Computed values

Crystal & Space group & System & Functional & Remark & Result \\
\hline
ScIn$_2$AlO$_6$ & No. 8 & uniaxial strain ∥ [100]: +1% & MACE-MPA-0 (machine-learned potential) & - & E$_{strained}$ − E$_{unstrained}$ 0.470 meV per atom; stress along the uniaxial loading direction (positive for tension) 1.153 GPa \\
GaAlN2 & P3m1 & -1.5% uniaxial strain along [0001] & DFT (PBE) & - & E$_{strained}$ − E$_{unstrained}$ 2.662 meV per atom; stress along the uniaxial loading direction (positive for tension) -4.965 GPa \\
MnTiO$_3$-I & - & (0001) biaxial strain, ε = -1.5% & r2SCAN meta-GGA & - & (0001) out-of-plane strain 1.340 % \\
ordered Mo$_{0.75}$W$_{0.25}$S$_2$ & No. 25 & (010) biaxial strain, ε = +1.6% & GLLB-SC & - & average electron effective mass 0.62 m_e \\
Cu$_2$NCl & No. 5 & - & r2SCAN+D3(BJ) & doubtful: it includes the strain energy of another functional's geometry & formation energy from the elements 0.23 eV per atom \\
Na$_3$VO$_4$ & No. 121 & (001) biaxial strain, ε = +0.8% & DFT (PBE) & - & calculated smallest direct gap 3.967 eV \\
Al$_2$GaInSb$_4$ & R3m & - & PBE+D3 & - & volume per atom 31.0 Å3/atom \\
Ba2SrTi3O9 & Pm & +2.4% biaxial strain in the (001) plane & B3LYP & - & calculated electronic band gap 3.65 eV \\
Si$_7$C$_3$Ge$_4$ & No. 44 & at 2.5 GPa & GFN1-xTB (tight binding) & - & calculated electronic band gap 0.00 eV \\
Ba$_2$AlTaO$_6$ & No. 225 & - & DFT (PBEsol) & - & volume per atom 12.6 Å3/atom \\
ZrHf$_2$N$_4$ & No. 160 & - & DFT (PBE) & - & average electron effective mass 0.27 m_e \\
Cs$_2$InAuBr$_6$ & No. 225 & - & DFT (PBEsol) & - & calculated electronic band gap 0.00 eV \\
PbZn$_2$I$_6$ & No. 160 & - & MACE-MPA-0+D3(BJ) (machine-learned potential) & - & volume per atom 33.7 Å3/atom \\
ordered Mg$_{0.4}$Zn$_{0.6}$O & No. 44 & -4.5% [100] uniaxial strain, lateral dimensions fixed & DFT (PBE) & - & average electron effective mass 0.25 m_e \\
Al$_2$S$_3$ & No. 167 & (0001) biaxial strain, ε = +3% & DFT (PBEsol) & - & E$_{strained}$ − E$_{unstrained}$ 19.16 meV per atom; ⟨σ$_∥$⟩ (tension positive) 5.854 GPa \\
Fe$_2$Co$_2$Ni & No. 12 & at 10 GPa & r2SCAN meta-GGA & - & DOS within ~0.2 eV of E$_F$ 0.662 states/eV per atom; spin polarization near the Fermi level -61.47 %; largest on-site spin moment 2.799 Bohr magnetons \\
Cs2Pb2Cl3Br3 & P-4m2 & - & DFT (PBEsol) & - & harmonic mean of the directional hole effective masses 0.153 m_e \\
Y$_2$Al$_5$BN$_8$ & No. 156 & at 9 GPa & DFT (PBE) & - & volume per atom 11.2 Å3/atom \\
Al$_5$P$_2$As$_2$Sb & No. 119 & - & DFT (PBE) & doubtful & harmonic mean of the directional hole effective masses 0.400 m_e \\
ordered Ge$_{0.5}$Sn$_{0.5}$O$_2$ & No. 65 & uniaxial strain ∥ [010]: +1.5% & HSE06@PBE & - & calculated electronic band gap 2.68 eV \\
Sc$_2$Mn$_2$N$_3$Cl$_3$ & No. 187 & - & PET-OMat-S (machine-learned potential) & - & volume per atom 16.3 Å3/atom \\
NbSiC$_2$ & No. 156 & - & DFT (PBEsol) & - & DOS within ~0.2 eV of E$_F$ 0.589 states/eV per atom; mean Fermi velocity ⟨v$_F$⟩ 3.033 10⁵ m/s \\
LiNbO3-type TiFeO$_3$ & - & - & PW91 & doubtful: it includes the strain energy of another functional's geometry & ΔE relative to Cmcm -105.3 meV per atom \\
MnBiS$_2$Cl & No. 12 & (001) biaxial strain, ε = +3% & PBE+U & - & magnetic moment 1.00 Bohr magnetons per atom \\
Mn$_2$Ir$_3$Ni$_3$ & No. 99 & - & r2SCAN meta-GGA & - & calculated electronic band gap 0.00 eV \\
HfZrTi$_2$O$_8$ & No. 21 & - & PBE0 & - & calculated electronic band gap 4.45 eV \\
Bi-IV & No. 64 & (100) biaxial strain, ε = -0.75% & DFT (PBEsol) & - & DOS within ~0.2 eV of E$_F$ 0.530 states/eV per atom; ⟨σ$_∥$⟩ (tension positive) -0.649 GPa \\
PbZnO$_2$ & No. 99 & - & rev-vdW-DF2 & - & formation energy from the elements -1.18 eV per atom \\
LaYAl$_2$O$_6$ & No. 155 & - & r2SCAN meta-GGA & - & volume per atom 10.5 Å3/atom \\
TiMoN$_2$ & No. 25 & - & PET-MAD-S 1.6 (machine-learned potential) & - & volume per atom 9.8 Å3/atom \\
AlIn$_3$N$_2$As$_2$ & No. 6 & - & DFT (PBEsol) & - & a 5.170 Å; cell parameter along the b axis 3.654 Å; c lattice constant 8.004 Å; mass per unit volume 6.034 g cm⁻³; average nearest-neighbour interatomic distance 2.185 Å; conventional unit cell angle β 91.26 deg \\
Al$_2$TaNbO$_8$ & No. 8 & uniaxial strain ∥ [100]: +3% & DFT (PBEsol) & - & volume per atom 12.0 Å3/atom \\